Task: estimate the r2SCAN+D3(BJ) result for gray arsenic (-1% uniaxial strain along [1-100]).
Answer: lowest optical phonon at the zone centre (negative if imaginary) 190.6 cm⁻¹